Within r2SCAN, ScPdPt6 (P4/mmm, No. 123) is found to have a formation energy from the elements of -0.58 eV per atom.